Q: What does MACE-MPA-0 (machine-learned potential) give for the (0001) surface of Ni2In3 (space group P-3m1) (5.2 Å film)?
A: The surface energy per unit area is 0.92 J/m2.

Task: estimate the DFT (PBE) result for the (010) surface of Ta2O5 (space group Pmmn) (13.0 Å film) (remark: doubtful: it includes the strain energy of another functional's geometry).
Answer: surface energy per unit area 0.60 J/m2

Q: What does DFT (r2SCAN) give for Hg$_3$S$_2$Te(11$\bar{2}$0) surface (space group P3m1) (thickness t = 4.4 Å)?
A: The surface energy per unit area is 0.11 J/m2.

Task: estimate the DFT (PBE) result for the (100) surface of LaTi2TaO8 (space group I-4m2) (7.1 Å film).
Answer: surface energy per unit area 0.17 J/m2

Task: estimate the PBE+D3 result for ordered AlAs$_{0.5}$Sb$_{0.5}$(11$\bar{2}$0) surface (space group P3m1) (thickness t = 4.2 Å) (remark: doubtful: it includes the strain energy of another functional's geometry).
Answer: surface energy per unit area 0.60 J/m2

Task: estimate the DFT (r2SCAN) result for CoNiGeSi(010) surface (space group Pmc2$_1$) (thickness t = 17.4 Å) (remark: doubtful: it includes the strain energy of another functional's geometry).
Answer: surface energy per unit area 2.30 J/m2

Q: What does PET-OMat-S (machine-learned potential) give for TaW$_3$(010) surface (space group Cmmm) (thickness t = 9.0 Å)?
A: The surface energy per unit area is 3.02 J/m2.

Q: What does DFT (PBE) give for the (110) surface of Co2FeSi (space group Fm-3m) (7.9 Å film)?
A: The surface energy per unit area is 1.90 J/m2.

Q: What does PET-OMat-S (machine-learned potential) give for TaWN$_2$(11$\bar{2}$0) surface (space group P$\bar{6}$m2) (thickness t = 4.4 Å)?
A: The surface energy per unit area is 2.15 J/m2.

Task: estimate the r²SCAN+rVV10 result for SnCSi$_6$(11$\bar{2}$0) surface (space group R3m) (thickness t = 11.2 Å) (remark: doubtful: it includes the strain energy of another functional's geometry).
Answer: surface energy per unit area 1.20 J/m2

Task: estimate the SCAN result for BAl$_2$P$_2$As(100) surface (space group Imm2) (thickness t = 7.3 Å) (remark: doubtful: it includes the strain energy of another functional's geometry).
Answer: surface energy per unit area 0.99 J/m2

Q: What does PET-OMAD-S+D3(BJ) (machine-learned potential) give for CaCd$_2$P$_2$(11$\bar{2}$0) surface (space group P$\bar{3}$m1) (thickness t = 8.6 Å)?
A: The surface energy per unit area is 1.21 J/m2.

Q: What does DFT-LDA give for WC-type molybdenum monocarbide(11$\bar{2}$0) surface (thickness t = 10.2 Å) (remark: doubtful: it includes the strain energy of another functional's geometry)?
A: The surface energy per unit area is 3.84 J/m2.

Q: What does DFT (PBE) give for Ge$_5$Si$_2$C$_3$(11$\bar{2}$0) surface (space group R3m) (thickness t = 3.5 Å)?
A: The surface energy per unit area is 0.46 J/m2.

Q: What does SevenNet-0+D3(BJ) (machine-learned potential) give for PbCl2-type barium iodide(001) surface (thickness t = 16.3 Å)?
A: The surface energy per unit area is 0.25 J/m2.

Task: estimate the PET-OMat-S (machine-learned potential) result for RuCoAl$_2$(110) surface (space group Fm$\bar{3}$m) (thickness t = 8.2 Å).
Answer: surface energy per unit area 2.15 J/m2

Task: estimate the revPBE result for HfVO$_4$(010) surface (space group Cmmm) (thickness t = 13.3 Å) (remark: doubtful: it includes the strain energy of another functional's geometry).
Answer: surface energy per unit area 0.41 J/m2

Task: estimate the PET-OMat-S (machine-learned potential) result for In$_2$GaAl$_2$Sb$_5$(11$\bar{2}$0) surface (space group R3m) (thickness t = 6.8 Å).
Answer: surface energy per unit area 0.43 J/m2

Task: estimate the DFT (r2SCAN) result for HfTiSi(001) surface (space group Cmcm) (thickness t = 10.7 Å) (remark: doubtful: it includes the strain energy of another functional's geometry).
Answer: surface energy per unit area 1.51 J/m2

Task: estimate the DFT (PBEsol) result for the (110) surface of L10 TiGa (space group P4/mmm) (9.8 Å film).
Answer: surface energy per unit area 1.63 J/m2

Q: What does MACE-MPA-0 (machine-learned potential) give for fluorite-type cobalt disilicide(111) surface (space group Fm$\bar{3}$m) (thickness t = 15.3 Å)?
A: The surface energy per unit area is 1.51 J/m2.

Q: What does DFT (r2SCAN) give for Ta$_2$RuCo(110) surface (space group P4/mmm) (thickness t = 6.4 Å) (remark: not the ground state; doubtful: it includes the strain energy of another functional's geometry)?
A: The surface energy per unit area is 2.55 J/m2.

Q: What does DFT (PBEsol) give for the (001) facet of EuTe (europium(II) telluride) (space group Fm$\bar{3}$m) (thickness t = 15.9 Å)?
A: The surface energy per unit area is 0.41 J/m2.

Task: estimate the DFT (PBE) result for the (110) surface of chalcopyrite MgSnAs2 (space group I-42d) (8.7 Å film).
Answer: surface energy per unit area 0.54 J/m2